Computed values

2H-AlN, As at an interstitial site, uncharged, 1 unpaired spin per defect, 1×10^20 defects per cm³, mean over directions / r²SCAN + T-matrix and Boltzmann transport (remark: this method missed its lab check; leaves out scattering by the defect's spin or reorientation) / lattice thermal conductivity κL at 300 K for a boundary mean free path of 20 nm 24.2 W/m·K / lattice thermal conductivity κL at 300 K for a boundary mean free path of 100 nm 43.5 W/m·K / lattice thermal conductivity κL at 300 K for a boundary mean free path of 1000 nm 63.0 W/m·K
ZrO₂:Ce (Pca2₁, Ce on 12.5% of cation sites), (111) film, 0% biaxial strain, Zr₂₈Ce₄O₆₄ SQS cell, homogeneous polarization switching via the tetragonal phase / r²SCAN+rVV10 (remark: not checked against measurements) / polarization switching barrier 25.0 meV per formula unit / energy difference between the reversed and initial states at fixed dopant positions 2.9 meV per formula unit / ½ΔP on switching, c-axis component 47.6 μC cm⁻² / out-of-plane Ps 27.7 μC cm⁻²
substrate-free ZrO₂ film 6 cation layers thick, cut parallel to the (101) plane of the tetragonal P42/nmc crystal, indexed on a 3.6 × 3.6 × 5.2 Å cell, with 2 H2O taken up on each face, doped with 2 Gd for Zr and 1 O vacancy per 45 Å² cell, dopants in the second cation layer / r²SCAN on r²SCAN+rVV10 geometries (remark: not checked against measurements; includes a lasting rearrangement of the host) / doping reaction energy (reactant: bixbyite Gd₂O₃, by-product: monoclinic ZrO₂) -0.309 eV per Gd
RuCl₂(CO)₃ adsorbate on the aluminum-terminated (100) face of RuAl already covered by 14.9 additional aluminum atoms per square nanometer, A = 1.61 nm² / rev-vdW-DF2 (remark: this method missed its lab check on clean surfaces; the surface itself rearranges; it may split as it lands; the layer is metastable) / adsorption energy, with more negative values meaning stronger binding -4.17 eV
Cl on Al sites at the coincidence-matched interface of bilayer graphene with NiAl(110), solute on the most open Al site, interfacial coverage 1 atom / 1.04 nm², surface cells matched 9:20, rotation 30°, graphene strained 0.8% and -1.2% / r²SCAN+rVV10 (remark: not checked against measurements; an idealized interface, with no sites tried inside the graphene; the solute relaxes over 1 Å off that site) / solute segregation energy, referenced to a substitutional site in bulk NiAl (negative values favour segregation) -3.33 eV
diamond-cubic Ge (space group No. 227), substitutional Mn impurity, at the measured lattice, charge -1, spin 2, about Cs symmetry, nucleus: Ge with 3 Ge at 2.42 to 2.46 Å and 1 Mn at 2.46 Å, 2.46 Å from the atom with the most spin, mean of 2 alike / PBEsol on HSE06 geometries / N↑ − N↓ in the atom's Voronoi cell 0.005 electrons
gaseous Al(iPr)Cl2, name: dichloro(isopropyl)aluminium / binary-encounter-Bethe (BEB) theory on G0W0 levels//ωB97X-D3(BJ) (remark: not checked against measurements) / total electron impact ionisation cross-section at 12 eV 0.240 Å² / total electron impact ionisation cross-section at 15 eV 2.31 Å² / total electron impact ionisation cross-section at 20 eV 6.85 Å² / total electron impact ionisation cross-section at 30 eV 13.0 Å² / total electron impact ionisation cross-section at 50 eV 17.7 Å² / total electron impact ionisation cross-section at 70 eV 18.4 Å²
MgO (space group Fm-3m), interstitial O, net spin 0 μB at charge 0 and 1 μB at charge -1 / HSE (remark: one charge is never the lowest (negative U); from an extrapolated curve; such barriers missed their lab check, and real ones can be far lower) / Marcus-theory energy barrier to electron capture, initial charge 0 0.30 eV / Marcus hole-capture barrier, q = -1 0.26 eV
(001) SnF₄, reaction Sn(OH)3* + F* + H2O(g) → Sn(OH)4* + HF(g) at a top Sn atom (originally bonded to 6 F), cell area 1.65 nm² / rev-vdW-DF2//r²SCAN+rVV10 (remark: not checked against measurements; a state is an ion pair, not a neutral adsorbed molecule) / reaction energy of ligand uptake -0.12 eV
bare Mo(110), C atom (in C2H6N; bonded to 3 H and N; one of 2 alike) of reacted W(NtBu)2(NMe2)2 (split into C10H24N3W (on Mo) and C2H6N (on Mo)), coverage 0.65 per nm² / r²SCAN ΔSCF on r²SCAN+rVV10 geometries (remark: not checked against measurements; other products may be lower) / core-level C 1s binding-energy shift (relative to C bonded to 3 H and N in gaseous W(NtBu)2(NMe2)2, after adding the adsorbate-free surface's work function) -0.74 eV / initial-state part of the C 1s shift (relative to C bonded to 3 H and N in gaseous W(NtBu)2(NMe2)2, after adding the adsorbate-free surface's work function) 1.65 eV / final-state (screening) part of the C 1s shift (relative to C bonded to 3 H and N in gaseous W(NtBu)2(NMe2)2, after adding the adsorbate-free surface's work function) -2.39 eV
gaseous Zr(SiMe3)(OMe)3⁺, doublet, cation of: trimethoxo(trimethylsilyl)zirconium / ωB97X-D3(BJ) / Hirshfeld charge of the zirconium atom 0.86 e / Hirshfeld partial charge on SiMe3 0.49 e / Hirshfeld charge on each methoxy ligand -0.12 e / Hirshfeld spin density on Zr 0.37 / Hirshfeld spin population of the SiMe3 ligand 0.63 / integrated Hirshfeld spin density on each methoxo ligand 0
first intermediate in H₃PO₄-induced Hf–O bond rupture in water for a Hf(OH)F₂–OHf(OH)₃ cluster representing HfO₂, 3 further explicit waters, etchant at 1 mol/L, a path on which the metal first binds the new group; at this point: with the bond whole and a new group other than water on the metal / B3LYP-D4/C-PCM / r(Hf–O_leaving) 2.162 Å
3C-SiC (space group F-43m), P on Si's site next to a vacancy of Si, in the lowest form on its migration path / r²SCAN (remark: a rival form or path lies close; not checked against measurements) / relaxation volume of the defect with charge 0 -8.9 Å^3
bare, distorted (100) surface of cubic TaN, C atom (bonded to N and 5 Ta of the surface) of reacted CF2 (split into C (on N and Ta) and 2 × F (on Ta)), θ = 0.65 nm⁻² / PBEsol ΔSCF on r²SCAN+rVV10 geometries (remark: not checked against measurements; the thin slab distorts; the surface is metastable, as it has a lower form; the slab is probably too thin, so it may be 0.4 eV off; other products may be lower) / XPS chemical shift of C 1s vs. C bonded to 2 F in CF₂(g) (adsorbate-free surface work function added) -10.27 eV
Nb-substituted α-Ga₂O₃ (R-3c) ([Nb] = 2.6×10²¹ cm⁻³, 6.25% of Ga sites), periodically doped with neutral impurities, r2SCAN cell parameters from before doping, excluding SOC / TASK on r²SCAN geometries (remark: not checked against measurements) / mean energy of the majority-spin Nb d level in the conduction band relative to the VBM 5.43 eV / bottom of the majority-spin niobium d band within the conduction band above the valence-band edge 5.35 eV / top of the majority-spin Nb d level in the conduction band above the valence band edge 5.55 eV / occupancy of the Nb d level in the conduction band, majority spin 0.0 % / percentage of the majority-spin Nb d level in the conduction band residing on Nb 78 %
HfN (space group Fm-3m), Nb on Hf's site, rich limits set by the pure elements or spontaneous vacancies, ignoring other compounds / optB86b-vdW on r²SCAN geometries (remark: not checked against measurements) / solution energy of Nb under Hf-rich conditions, relative to bulk Nb 0.93 eV / solution energy of Nb under N-rich conditions, relative to bulk Nb -0.73 eV